Computed values

| compound | space group | case | method | calculated minimum direct band gap [eV] |
|---|---|---|---|---|
| In6P5As | P3m1 | - | HSE06@PBE | 1.013 |
| monoclinic Cu2InGaO4 | P2/m | -3% uniaxial strain along [100] | GW (G0W0 from PBEsol) | 1.872 |
| trigonal Cd3Hg3Be5ZnS12 | P31m | -3% biaxial strain in the (0001) plane | HSE06@PBE | 1.510 |
| tetragonal Sr2ZrHfO6 | P4/mmm | at 16 GPa | GGA-PBEsol | 3.686 |